Q: What does r²SCAN+rVV10 give for Mo2AgLi5Te3Se4 in P312?
A: The volume is 21.0 Å³ per atom.

Q: What does r²SCAN give for the (111) surface of Hf2Ni2AlSb in I-42d (no spin) (remark: may be polar)?
A: The surface energy is 2.09 J/m².

Task: estimate the r²SCAN result for GaPd2LiSe4 in P4/nmm.
Answer: magnetic moment 0.00 μB per atom

Q: What does r²SCAN give for ZnHg15Ag8GdB7Se32 in P-4?
A: The formation energy is -0.25 eV per atom.

Q: What does r²SCAN+rVV10 give for Th4Ge3Bi in I4/mmm?
A: The formation energy is -0.85 eV per atom.

Task: estimate the r²SCAN+rVV10 result for Bi8S3 in R-3m.
Answer: volume 30.8 Å³ per atom

Task: estimate the HSE06 result for SbO2F in P21/c.
Answer: computed band gap 3.35 eV

Task: estimate the PBEsol result for Al4ZnNb10 in P42/mnm (compare: mixture).
Answer: volume in PBEsol 16.58 Å³ per atom and formation energy in PBEsol -0.269 eV per atom

Task: estimate the HSE06 result for Mg3AgLiGe2S8 in P-4.
Answer: computed band gap 3.00 eV

Task: estimate the r²SCAN result for Al15Mg4Si13N35 in P3m1.
Answer: shear modulus 118 GPa and Young's modulus 291 GPa

Q: What does r²SCAN give for a H(i) center in CsCl-type BeCo?
A: The binding energy of one added H atom is -0.17 eV, the volume that one added H atom takes up is 4.1 Å³ and the change of the cell's net moment with one H atom added is -0.87 μB.

Task: estimate the r²SCAN+rVV10 result for SnCa8N2 in Immm.
Answer: volume 27.9 Å³ per atom